Crystal  System  Theory  Remark  Change in adsorption energy from the clean surface (positive if weaker) [eV]
Rh(MeCp)(chd) adsorbed on Rh(211) precovered with 7.9 O per nm²  1.78 nm² cell, chd: 1,3-cyclohexadiene  r²SCAN+rVV10//rev-vdW-DF2  the same calculation in rev-vdW-DF2 missed its lab check on clean surfaces; the layer rearranges into a higher form than its reference, and a lower one may exist; an adsorbate's ring lies on the surface, and has nearly left its metal; the slab's lower magnetic state isn't used; it binds differently on the clean surface  2.03
RhCl3 adsorbed on Al/Rh-terminated RhAl(110) precovered with 5.9 Cl per nm²  1.01 nm² cell  rev-vdW-DF2  this method missed its lab check on clean surfaces; an adsorbed state may be short-lived; it may split as it lands  1.45
adsorbed SiH3SiH2 on Mo(321) with preadsorbed F at 10.8 atoms/nm²  lateral cell area: 1.11 nm²  rev-vdW-DF2  this method missed its lab check on clean surfaces; an adsorbed state may be short-lived; an adsorbate has partly split  2.44
Al(CH3)3(ads) on Al3Ti(110) with Al termination and a precoverage of 17.1 Al/nm²  lateral cell area: 1.4 nm²  RPBE//rev-vdW-DF2  the same calculation in rev-vdW-DF2 missed its lab check on clean surfaces; an adsorbed state may be short-lived  0.16
Cu(dmap)2 adsorbed on Al-terminated θ-CuAl2(001) precovered with 5.5 C2H5 per nm²  1.83 nm² cell, dmap: 1-dimethylamino-2-propoxide  rev-vdW-DF2  this method missed its lab check on clean surfaces; the surface itself rearranges; the layer rearranges into a higher form than its reference, and a lower one may exist; an adsorbed state may be short-lived; it may split as it lands; a bond is so stretched that an adsorbate may be little more than its pieces; the clean surface was searched harder than the layer  3.87
SiH2I2 on the N(CH3)2-modified Mo3Si(110) slab (silicon termination, initial N(CH3)2 surface density 3.7 per nm²)  lateral cell area: 1.35 nm²  RPBE//rev-vdW-DF2  the same calculation in rev-vdW-DF2 missed its lab check on clean surfaces; the layer rearranges into a higher form than its reference, and a lower one may exist; an adsorbed state may be short-lived; it may split as it lands; the search may have missed a lower arrangement of the layer  1.34
SiH3N(CH3)2/Si-terminated NbSi2(10-12) with an I precoverage of 5.2 nm⁻²  lateral cell area: 1.53 nm²  optB88-vdW//rev-vdW-DF2  the same calculation in rev-vdW-DF2 missed its lab check on clean surfaces; an adsorbed state may be short-lived; it may split as it lands; it binds differently on the clean surface  0.74
NH2NH on Ru(10-15) + 1.2 chd/nm² precoverage  1.69 nm² cell, chd: 1,3-cyclohexadiene  RPBE//rev-vdW-DF2  the same calculation in rev-vdW-DF2 missed its lab check on clean surfaces; the clean surface was searched harder than the layer; the clean surface's cell may differ in width  0.17
SiH3SiHSiH3 on Co/Si-terminated CoSi(100) + 1.3 iPr-amd/nm² precoverage  1.56 nm² cell, iPr-amd: N,N'-diisopropylacetamidinate  RPBE//rev-vdW-DF2  the same calculation in rev-vdW-DF2 missed its lab check on clean surfaces; the clean surface's cell may differ in width  1.57
atomic Cl adsorbed on Si-terminated CoSi2(111) precovered with 1.3 iPr-amd per nm²  1.49 nm² cell, iPr-amd: N,N'-diisopropylacetamidinate  r²SCAN+rVV10//rev-vdW-DF2  the same calculation in rev-vdW-DF2 missed its lab check on clean surfaces; the clean surface's cell may differ in width  -0.07
Al(CH3CH(CH2)CH3)3 adsorbed on Al-terminated RuAl(100) precovered with 1.2 chd per nm²  1.61 nm² cell, chd: 1,3-cyclohexadiene  RPBE//rev-vdW-DF2  the same calculation in rev-vdW-DF2 missed its lab check on clean surfaces; it binds differently on the clean surface  0.41
Si3H8/Si-terminated TaSi2(10-12) with an Br precoverage of 7.9 nm⁻²  lateral cell area: 1.53 nm²  r²SCAN+rVV10//rev-vdW-DF2  the same calculation in rev-vdW-DF2 missed its lab check on clean surfaces; the surface itself rearranges; an adsorbed state may be short-lived; it may split as it lands; the layer has a lower arrangement that the search missed; may include a further rebuilding of the surface; the clean surface was searched harder than the layer; it binds differently on the clean surface  0.82